DFT results

Calculations on SnSi3Ge6 (space group Cm) (+1.12% shear strain between [010] and [100]) with GFN1-xTB (tight binding) yield an energy relative to the unstrained cell of 0.258 meV/atom and a shear stress of 0.304 GPa. With TM, we obtain for TaNbSi2C4 (space group P3m1) (-4.5% biaxial strain in the (10-10) plane) an energy relative to the unstrained cell of 70.89 meV/atom and a mean in-plane stress, positive in tension of -21.66 GPa. Calculations on SSeZn$_{2}$ (space group P$\bar{4}$m2) (biaxially strained by +2.4% in the (001) plane) with r²SCAN yield an energy relative to the unstrained cell of 6.307 meV/atom and a mean in-plane stress, positive in tension of 1.950 GPa. With r²SCAN, we obtain for Cu2O (space group Pn-3m) (-1.5% biaxial strain in the (111) plane) an energy relative to the unstrained cell of 0.633 meV/atom and a mean in-plane stress, positive in tension of -0.461 GPa. Calculations on Si (space group Ia-3) (-2% biaxial strain in the (001) plane) with PBEsol yield an energy relative to the unstrained cell of 8.822 meV/atom and a mean in-plane stress, positive in tension of -4.043 GPa. With GFN1-xTB (tight binding), we obtain for cubic BAs (space group F-43m) (+2.25% shear strain between [110] and [001]) an energy relative to the unstrained cell of 3.176 meV/atom and a shear stress of 3.457 GPa. Calculations on rutile SnO2 (space group P42/mnm) (-0.8% uniaxial strain along [110]) with rigid-ion Morse (force field) yield an energy relative to the unstrained cell of 0.933 meV/atom and a uniaxial stress, positive in tension of -3.167 GPa. Calculations on stannite CdCu$_{2}$SiTe$_{4}$ (space group I$\bar{4}$2m) (biaxially strained by +2% in the (110) plane) with r²SCAN yield an energy relative to the unstrained cell of 6.778 meV/atom and a mean in-plane stress, positive in tension of 1.905 GPa. Calculations on C$_{3}$N$_{6}$Y$_{2}$ (space group C2/m) (biaxially strained by +2.4% in the (001) plane) with PET-OMat-S (machine-learned potential) yield an energy relative to the unstrained cell of 6.772 meV/atom and a mean in-plane stress, positive in tension of 3.427 GPa. With LDA, we obtain for AuGeSc (space group F$\bar{4}$3m) (-1.6% uniaxial strain parallel to [111]) an energy relative to the unstrained cell of 2.633 meV/atom and a uniaxial stress, positive in tension of -2.700 GPa. With MACE-MPA-0 (machine-learned potential), we obtain for KLi2SbS4 (space group I-42m) (+1.5% shear strain between [110] and [001]) an energy relative to the unstrained cell of 0.253 meV/atom and a shear stress of 0.216 GPa. Calculations on AlBN$_{2}$ (space group Pm) (biaxially strained by +1.2% in the (100) plane) with r2SCAN+rVV10 yield an energy relative to the unstrained cell of 2.344 meV/atom and a mean in-plane stress, positive in tension of 3.573 GPa. With r²SCAN, we obtain for GaBAs2 (space group P3m1) (+2.4% biaxial strain in the (0001) plane, other dimensions held) an energy relative to the unstrained cell of 14.20 meV/atom and a mean in-plane stress, positive in tension of 4.949 GPa. Calculations on Cd2Hg2ZnSe5 (space group R3m) (+1.2% biaxial strain in the (10-10) plane) with LDA yield an energy relative to the unstrained cell of 1.636 meV/atom and a mean in-plane stress, positive in tension of 0.818 GPa. With LDA, we obtain for wurtzite BeO (space group P6$_{3}$mc) (biaxially strained by +1.5% in the (11$\bar{2}$0) plane) an energy relative to the unstrained cell of 4.630 meV/atom and a mean in-plane stress, positive in tension of 7.506 GPa. Calculations on GaNY$_{3}$ (space group Pm$\bar{3}$m) ([001] axis strained by +1.6%, remaining dimensions unchanged) with MACE-MPA-0 (machine-learned potential) yield an energy relative to the unstrained cell of 2.789 meV/atom and a uniaxial stress, positive in tension of 2.544 GPa. With PET-OMAD-S (machine-learned potential), we obtain for wurtzite AlN (space group P63mc) (-0.8% biaxial strain in the (11-20) plane) an energy relative to the unstrained cell of 1.727 meV/atom and a mean in-plane stress, positive in tension of -3.214 GPa. With PBEsol, we obtain for Be$_{2}$S$_{4}$SeZn$_{3}$ (space group I$\bar{4}$m2) ([100]–[001] shear strain: +2.4%) an energy relative to the unstrained cell of 1.765 meV/atom and a shear stress of 1.334 GPa. With r²SCAN, we obtain for β-N$_{4}$Si$_{3}$ ([0001]–[1$\bar{1}$00] shear strain: +3.38%) an energy relative to the unstrained cell of 4.052 meV/atom and a shear stress of 3.692 GPa. With r²SCAN, we obtain for Ga2O3 (space group Pbcn) (-1% uniaxial strain along [001]) an energy relative to the unstrained cell of 0.900 meV/atom and a uniaxial stress, positive in tension of -3.097 GPa. Calculations on Cl$_{2}$I$_{4}$Rb$_{2}$Zr (space group C2/m) (biaxially strained by +0.5% in the (001) plane) with r²SCAN yield an energy relative to the unstrained cell of 0.173 meV/atom and a mean in-plane stress, positive in tension of 0.141 GPa. Calculations on CGe2Si5 (space group P3m1) (+2.25% shear strain between [11-20] and [1-100]) with MACE-MPA-0 (machine-learned potential) yield an energy relative to the unstrained cell of 1.110 meV/atom and a shear stress of 0.844 GPa. With optB88-vdW, we obtain for hexagonal CdTe ([0001] axis strained by +1%, remaining dimensions unchanged) an energy relative to the unstrained cell of 0.718 meV/atom and a uniaxial stress, positive in tension of 0.625 GPa. With r²SCAN, we obtain for BrH$_{4}$ILi$_{2}$O$_{2}$ (space group Pmm2) (-0.5% uniaxial strain parallel to [001]) an energy relative to the unstrained cell of 0.033 meV/atom and a uniaxial stress, positive in tension of -0.151 GPa. Calculations on HfZrS4 (space group P2/m) (-1% uniaxial strain along [010]) with r2SCAN+D3(BJ) yield an energy relative to the unstrained cell of 1.009 meV/atom and a uniaxial stress, positive in tension of -1.431 GPa. Calculations on monoclinic Ga$_{2}$S$_{3}$ ((001) biaxial strain, ε$_{∥}$ = +2.4%, ε$_{⊥}$ = 0) with PBEsol yield an energy relative to the unstrained cell of 5.117 meV/atom and a mean in-plane stress, positive in tension of 1.478 GPa. With TM, we obtain for Ga3AlAs2Sb2 (space group Pmm2) (-0.8% biaxial strain in the (100) plane) an energy relative to the unstrained cell of 1.505 meV/atom and a mean in-plane stress, positive in tension of -1.031 GPa. Calculations on Al$_{4}$GaP$_{5}$ (space group I$\bar{4}$) (biaxially strained by +0.8% in the (001) plane) with GFN1-xTB (tight binding) yield an energy relative to the unstrained cell of 0.797 meV/atom and a mean in-plane stress, positive in tension of 0.738 GPa. Calculations on Al2AsSb (space group P3m1) (-2.4% biaxial strain in the (10-10) plane) with PBEsol yield an energy relative to the unstrained cell of 11.91 meV/atom and a mean in-plane stress, positive in tension of -3.071 GPa. With rVV10, we obtain for HfS$_{8}$Ti$_{2}$Zr (space group P3m1) (-3% uniaxial strain parallel to [11$\bar{2}$0]) an energy relative to the unstrained cell of 8.067 meV/atom and a uniaxial stress, positive in tension of -4.152 GPa. Calculations on GaGeTe (space group C2/m) (+1.5% uniaxial strain parallel to [100]) with r2SCAN+rVV10 yield an energy relative to the unstrained cell of 1.719 meV/atom and a uniaxial stress, positive in tension of 1.324 GPa. Calculations on CdHg$_{4}$SeTe$_{4}$ (space group R3m) (biaxially strained by +1.5% in the (11$\bar{2}$0) plane) with r²SCAN yield an energy relative to the unstrained cell of 3.016 meV/atom and a mean in-plane stress, positive in tension of 0.964 GPa.